- cyclo[C(C(C)(CH<sub>2</sub>))CH(O)CHC(C)CHCH]* → cyclo[C(C(C)(CH<sub>2</sub>))CH(O)CC(C)CHCH]* + H* on Ru(0001): rev-vdW-DF2 (remark: this method missed its lab check) intrinsic activation energy of the surface step, from the adsorbed reactant 1.45 eV
- *CHNH → *HCN + *H over Mo(111): rev-vdW-DF2 (remark: this method missed its lab check) intrinsic activation energy of the surface step, from the adsorbed reactant 0.84 eV
- dissociation of RhO(chd)* into RhO* and chd* on Rh(111), chd: 1,3-cyclohexadiene: rev-vdW-DF2 (remark: this method missed its lab check; DFT didn't follow the whole path) intrinsic activation energy of the surface step, from the adsorbed reactant 0.83 eV
- dissociation step *CH<sub>2</sub>OH → *CH<sub>2</sub> + *OH on the (211) facet of Ir: RPBE//rev-vdW-DF2 intrinsic activation energy of the surface step, from the adsorbed reactant 0.45 eV